Calculated properties

HSE06-D3(BJ)//r²SCAN+rVV10 run on m-ZrO2(-111) surface hydroxylated with 4.5 bridge-bonded OH per nm², reaction O-H* + TaCl5 → O-TaCl4* + HCl (first ligand exchange), 1.33 nm² surface cell (remark: r2SCAN+rVV10 missed its lab check on barriers; a more strongly bound state lies off this path; the saddle covers only part of the step) finished: activation barrier, largest rise from a minimum to a saddle = 0.44 eV
PBE0-D3(BJ)//ωB97X-D3(BJ) run on gaseous MoO2Cl2(thf), name: dichlorodioxo(tetrahydrofuran)molybdenum (remark: not checked against measurements) finished: VIE = 10.38 eV, adiabatic ionization energy (AIE) with the cation as a loose complex of fragments = 9.06 eV, EA_vert = 1.21 eV, adiabatic electron affinity (optimised anion fragmented but still loosely held together) = 2.41 eV, vertical detachment energy (VDE) of the anion as a loosely bound fragment complex = 3.33 eV
rev-vdW-DF2 run on Si(100)-(2×1), with one H on each dimer atom, band of the antisymmetric N-C stretch of CH2 bonded to C and N (mixed with the rock of CH3 bonded to C; rock of CH2 bonded to C and N; 6 modes per cell) at the reacting site after the step Si-H* + Hf(NEt2)4 → Si-Hf(NEt2)3* + HNEt2, 1.2 nm² cell (remark: not checked against measurements; the product may have lower forms) finished: surface-normal component of the infrared intensity per cell = 46 km/mol
harmonic transition-state theory on optB88-vdW//rev-vdW-DF2 run on SiH3N(C(CH3)(NCH(CH3)2))(CH(CH3)2)* → iPr-amd* + SiH3* on the Co/Si-terminated CoSi(100) surface, iPr-amd: N,N'-diisopropylacetamidinate (remark: the same calculation in rev-vdW-DF2 missed its lab check on barriers; a lower, chelated state may have been missed; a lower path, on which other bonds change too, may exist; it probably has a faster way to split) finished: log10 k_fwd (s⁻¹) at 200 °C = -4.2, log10 k_fwd (s⁻¹) at 300 °C = -1.3, log10 k_fwd (s⁻¹) at 400 °C = 0.7
LAK + Landauer transport run on D022 Al3Ti(112) / 7 atomic planes of N-terminated rock-salt TiN(111) / D022 Al3Ti(112) junction, films in order from the bottom, supercell of 3/10/3 surface cells, strained ≤ 2.9% to match, close-packed rows of each film at 28° then 28° to those of the film below, no misorientation between the two leads (remark: the same calculation in r2SCAN missed its lab check on sharp joins of pure metals; an idealized interface; a lower structure may exist) finished: Sharvin-corrected specific resistance = 6.75 fΩ m², mean reflection coefficient for electrons = 77.8 %, G/A (Landauer) = 0.1153 ×10¹⁵ S/m²
DFT-PBEsol run on ruthenium aluminide (space group Pm-3m), site-exchange disorder, LRO parameter η = 0.75 (η = 1 perfectly ordered, η = 0 random), spins initialized parallel finished: smallest nearest-neighbour separation between aluminum atoms = 2.56 angstrom, closest Al···Ru contact = 2.44 angstrom, smallest nearest-neighbour separation between ruthenium atoms = 2.44 angstrom
r²SCAN on a learned potential's geometries run on added sulfur atom in amorphous Ti42Si8N50, mean value for the set of cells (remark: a learned potential made the glass; too high, as those sites weren't relaxed in DFT) finished: median energy of metastable sites above the most stable site = 4.25 eV
ωB97X-D3(BJ) run on intermediate in the insertion reaction ZrCl4 + SiHCl → Zr(SiHCl2)Cl3 in the gas phase, singlet, containing both reactant and product bonds, off the reaction pathway finished: d(Zr–Cl) for the bond broken by the reaction = 2.63 angstrom, MBO of the Zr–Cl bond that breaks in the reaction = 0.45, Zr–Si distance (bond formed in the reaction) = 2.98 angstrom, Mayer bond order for the zirconium–silicon bond established in the course of the reaction = 0.24, Si–Cl distance (bond formed in the reaction) = 2.22 angstrom, Mayer bond order for the silicon–chlorine bond established in the course of the reaction = 0.83
harmonic transition-state theory on rev-vdW-DF2 run on dissociation of adsorbed HCOOH into COOH* and H* on Ru(0001) bearing 1.3 hexafluoroacetylacetonate per nm², 1.59 nm² cell, hfac: hexafluoroacetylacetonate (remark: this method missed its lab check on clean surfaces' barriers; any barrier to entering the layer is left out) finished: log10 of the reactive uptake coefficient at 300 °C, excluding site blocking by the layer = 0.0
DD-r²SCAN run on zinc blende gallium arsenide (space group F-43m), vacancy–zinc defect pair (v_Ga–Zn_Ga), spin magnetic moments of 2 and 1 μB in charge states 0 and -1, respectively (remark: the same atoms are lower as another defect; it has rearranged away from the named sites) finished: generalised configuration coordinate offset ΔQ between the 0 and -1 charge states = 13.53 amu^½ Å, maximum ionic displacement between the 0 and -1 charge states = 1.34 angstrom
HSE06 on r²SCAN geometries run on amorphous In-Zn mixed oxide with a molar In-to-Zn ratio of 1:2, O atom (bonded to 1 In and 2 Zn; to 2 In and 2 Zn without the defect; 1.89 Å from the defect) at interstitial H (charge +1; as a hydroxyl; nearest metals Zn at 2.4 Å, Zn at 2.5 Å, Zn at 2.6 Å, In at 2.7 Å and Zn at 3.0 Å) (remark: such values missed their lab check; a learned potential made the glass) finished: C_Q (e²qQ/h) of ¹⁷O = 4.80 MHz
DFT-HSE06 run on zinc blende indium phosphide (space group F-43m), vacancy–selenium defect pair (v_In–Se_P), -1 charge state, S = 1/2, symmetry close to Cs finished: spin population summed over all In atoms = 0.03 electrons, spin population summed over all P atoms = 0.96 electrons, spin population summed over all Se atoms = 0.00 electrons
HSE06 on r²SCAN geometries run on amorphous In-Zn mixed oxide with a molar In-to-Zn ratio of 1:3, O atom (bonded to 1 In and 2 Zn; 2.84 Å from the defect) at interstitial H (charge -1; as H on metal; nearest metals Zn at 1.6 Å, Zn at 2.4 Å, Zn at 2.4 Å, Zn at 2.7 Å and Zn at 3.2 Å) (remark: such values missed their lab check; a learned potential made the glass; usually not the lowest form at this charge; includes a lasting rearrangement of the glass) finished: C_Q (e²qQ/h) of ¹⁷O = 4.61 MHz
r²SCAN+rVV10 run on hydroxyl-terminated bixbyite Y2O3(111) with 3.1 bridging OH groups per square nanometer, band of the O-H stretch of OH bonded to three Y (2 modes per cell) at the reacting site before the step O-H* + MoO2Cl2 → O-MoO2Cl* + HCl, cell area 1.9 nm² finished: mean internuclear distance r of the bonds taking part in the stretch = 0.961 angstrom, longitudinal Cartesian force constant between the bonded atoms = 50.1 eV/Å²
r²SCAN+rVV10 run on slab of hexagonal wurtzite ZnO(0001) in contact on both sides with the (0001) surface of short-circuited titanium electrodes, 8 cation planes thick, hcp Ti strained to fit the film, single domain, planes counted from the interface that the polarization points away from (remark: not checked against measurements; an electrode reconstructed; an interface reacted) finished: cation–anion polar displacement along the film normal in cation plane 1 = 2.72 angstrom, cation–anion polar displacement along the film normal in cation plane 2 = 0.64 angstrom, cation–anion polar displacement along the film normal in cation plane 3 = 0.64 angstrom, cation–anion polar displacement along the film normal in cation plane 4 = 0.64 angstrom, cation–anion polar displacement along the film normal in cation plane 5 = 0.64 angstrom, cation–anion polar displacement along the film normal in cation plane 6 = 0.64 angstrom
PBEsol on rescaled r²SCAN geometries run on added boron atom in amorphous Ti37Al27C36, in one cell, at the highest saddle of the easiest endless path, with nearby atoms Al 2.01, Al 2.03, Al 2.20, Al 2.29, Ti 2.29 Å away, without zero-point energy (remark: not checked against measurements; for H in metallic glasses such barriers are mostly above the measured ones; a learned potential made the glass) finished: permeation activation energy per atom, from α-rhombohedral B = 1.73 eV
PBEsol on HSE06 geometries run on rutile titanium dioxide, vacancy–gallium defect pair (v_O–Ga_Ti), charge +2, spin 1/2, about C1 symmetry, nucleus: Ti with 6 O at 1.80 to 2.18 Å, 2.18 Å from the atom with the most spin finished: ⁴⁷Ti Fermi contact term a_iso = 1.82 MHz, dipolar hyperfine constant T for ⁴⁷Ti (A∥ = a_iso + 2T) = 0.12 MHz, nuclear quadrupole coupling constant CQ of ⁴⁷Ti = -17.4 MHz, spin-up minus spin-down electron count in the atom's Voronoi cell = -0.012 electrons
ωB97M-V/SMD//B3LYP-D4 run on aqueous-phase H3O⁺-promoted hydrolysis of the Ge–O linkage in Ge(OH)3-OH, plus 3 explicit H2O, etchant conc. 1 M, proceeding associatively (remark: this method missed its lab check; probably too high, as the hydronium must stay beside the bond) finished: largest free energy barrier at 25 °C measured from the reactants or any preceding minimum = 45.9 kJ/mol, log₁₀(k_TST/s⁻¹) per bond (25 °C, [etchant] = 1 M) = 4.7, log10 of the dilute-limit bimolecular TST rate constant per bond in M⁻¹ s⁻¹ at 25 °C = 4.7
LAK on r²SCAN geometries run on heavily iodine-doped SnO2 (P42/mnm) with 1.04% oxygen-site substitution (5.7×10²⁰ cm⁻³), neutral dopant superlattice, lattice fixed at the undoped r2SCAN value, Cs site, without SOC (remark: not checked against measurements; another form is close in energy, and other methods may prefer it) finished: EF − EC = 0.847 eV
RPBE at r²SCAN's lattice run on sapphire (alumina), yttrium–carbon defect pair (Y_Al–C_Al), charge -1, C1 symmetry, local vibrational mode: the highest of 2 found about its light atoms (remark: its lab check passed, but had no case like this; the structure may be metastable in r2SCAN) finished: harm. freq. = 987 cm-1
PBEsol on HSE06 geometries run on m-hafnium oxide, titanium–tin defect pair (Ti_Hf–Sn_Hf), charge -1, spin 1/2, about C1 symmetry, nucleus: Ti with 7 O at 2.02 to 2.28 Å, part of the defect and with the most spin (remark: transition-metal guests' couplings missed their lab check; the orbital term is left out, and may be large) finished: dipolar hyperfine constant T for ⁴⁷Ti (A∥ = a_iso + 2T) = -14.9 MHz
DFT-HSE06 run on single Si vacancy in the near-interface region of Si2N2O on (001)-oriented Si, d = 2.3 Å into Si from interface 1, 4 bonded Si neighbours (remark: one site in one model) finished: total spin magnetic moment (q = +2) = 0.00 μB, shortest distance between Si atoms on opposite sides of the vacancy, charge state +2 = 2.47 angstrom
TASK on r²SCAN+rVV10 geometries run on WSe2 (2H polytype, P63/mmc) containing 6.7×10²⁰ Ru atoms per cm³ on 4.17% of its W lattice sites, bulk van der Waals crystal, ordered neutral dopants, lattice fixed at undoped-host r2SCAN+rVV10 values, mm2 (C2v) site, without spin-orbit coupling (remark: not checked against measurements; another form is close in energy, and other methods may prefer it) finished: energy of the conduction-band valley at fractional position 0.25 along the K→H line relative to the conduction-band minimum, undoped host = 0.097 eV, doping-induced change in the energy of the electron valley at 0.25 along the K→H line above the conduction band edge = -0.039 eV, depth of the valence valley at K below the valence band edge in the undoped host = 0.222 eV, change upon doping in how far the K valence valley lies below the VBM = -0.028 eV
transition-state theory with Eckart tunneling on ωB97M-V//ωB97X-D3(BJ) run on the gas-phase protolysis InClI2 + HI → InI3 + HCl (remark: this method missed its lab check on rates; overstated, as the saddle lies below the reactants) finished: log10 of the per-collision reaction probability at 100 °C in the high-pressure limit = -3.5, log10 of the per-collision reaction probability at 200 °C in the high-pressure limit = -3.7, log10 of the per-collision reaction probability at 300 °C in the high-pressure limit = -3.7, log10 of the per-collision reaction probability at 400 °C in the high-pressure limit = -3.8